Q: What does r2SCAN+rVV10 give for the Mo monomer on Cu(100) with a quarter of the first-layer atoms replaced by Ni (remark: this method missed its lab check on metal adatoms; functionals disagree on its spin; the added element's arrangement is assumed)?
A: The adsorption energy relative to the free atom (negative = bound) is -3.014 eV.